Simulation summary

compound & space group & case & method & remark & result \\
\hline
CrWTiHf2N5 & Imm2 & - & DFT-PBEsol & - & net magnetic moment μ 0.18 μB/atom \\
FrCs3H4O4 & P1 & - & DFT-PBEsol & - & atomic volume 17.8 Å3/atom \\
Hf6PtTe2 & P-62m & - & PET-OMat-S (machine-learned potential) & - & atomic volume 21.4 Å3/atom \\
Ag2Cu2Cd2SnGeSe8 & C2 & - & DFT-PBEsol & - & average distance from Ge to its 4 nearest neighbors 2.427 angstrom; average distance from Sn to its 4 nearest neighbors 2.572 angstrom \\
Ta₂Nb₂MoP₅ & P6̄m2 & tantalum-site lead, 1/6 substitution & r2SCAN+SOC & - & substitution energy E_sub 5.74 eV \\
W₂Co₃Ni₃ & R32 & - & r2SCAN+rVV10 & doubtful: it includes the strain energy of another functional's geometry & ΔHf 0.11 eV per atom \\
Ca6SO2Cl6 & P-31m & - & HSE06+D3 & - & crystal density 2.477 g/cm³; mean nearest-neighbor separation 2.604 angstrom; cell parameter a 6.634 angstrom; unit cell dimension c 9.096 angstrom; average distance from S to its 6 nearest neighbors 2.758 angstrom; average distance from O to its 6 nearest neighbors 2.571 angstrom \\
Ti2Rh3 & I4/mmm & (001) surface, 22.4 Å film & DFT-r2SCAN & - & N(E) within ~0.2 eV of EF 0.667 states/eV per atom \\
Cd₂HgSSe₂(100) slab & Cmc2₁ & 12.8 Å slab & DFT-PBEsol & - & ionisation energy 5.63 eV \\
HfTi2GeO8 & Immm & - & DFT-r2SCAN & - & atomic volume 10.7 Å3/atom \\
TiPd₂Cd & P4/mmm & - & PBEsol+DMFT & - & calculated band-gap energy 0.00 eV \\
Y₃PtGa₃ & P1̄ & gallium-site zinc (next to 1 Ga and 3 Pt), 1/12 substitution & HSE12 & - & N(E) within ~0.4 eV of EF 0.401 states/eV per atom \\
CdSn2S3 & Imm2 & sheet, 2 layers & mBEEF & - & ionisation energy 4.71 eV \\
ZrRhNiIn & F4̄3m & neutral missing rhodium atom, 32-atom supercell & DFT-r2SCAN & - & N(E) within ~0.4 eV of EF 0.718 states/eV per atom \\
LiTlPb₂O₆ & R3 & lead-site scandium (site 2 of 2), 1/8 substitution & DFT-r2SCAN & - & substitution energy E_sub -5.18 eV \\
Zr2PdNiGe4 & Pm & - & DFT (LDA) & - & N(E) within ~0.4 eV of EF 0.391 states/eV per atom \\
SiGe & Pmm2 & neutral missing silicon atom (site 4 of 5), 64-site supercell, μ_Ge at the Ge-rich limit & DFT-r2SCAN & doubtful: a label or description may not fit the structure that was computed & defect formation enthalpy ΔHf 3.53 eV \\
Cs₄SeSO₆ & P3m1 & - & DFT-HSE06 & - & excess enthalpy over a mechanical mixture of P3̄m1 Cs₂SO₃ and P3̄m1 Cs₂SeO₃ 1.116 meV/atom \\
double perovskite Ca₂ScSbO₆ & - & antimony-site bismuth, 1/4 substitution & DFT-r2SCAN & doubtful & substitution energy E_sub 2.94 eV \\
Ga₃As₂Sb & P4̄m2 & neutral missing arsenic atom (site 3 of 3), supercell size: 24 atoms, reference: pure elements & DFT-PBEsol & - & defect formation enthalpy ΔHf 2.77 eV \\
V4Mo2MnFe & Pmm2 & - & r2SCAN+rVV10 & doubtful: the average over energy may be far from the value at the Fermi level itself, and can even change the other way & N(E) within ~0.4 eV of EF 0.613 states/eV per atom \\
hexagonal CrSi₂ & - & silicon-site cobalt, 1/18 substitution & PBEsol+DMFT & - & largest lasting magnetic moment of any d shell in the paramagnetic regime 0.583 Bohr magnetons; largest instantaneous d-electron local moment 1.909 Bohr magnetons \\
ScZr₂Au₆(100) slab & C2/m & 6.5 Å slab & DFT-PBEsol & - & work function φ 3.75 eV \\
Ba4AuGa & P4/mmm & La substituting for Ba (next to 5 Ba and 4 Ga), 1 in 16 & DFT-PBEsol & - & substitution energy E_sub 0.07 eV \\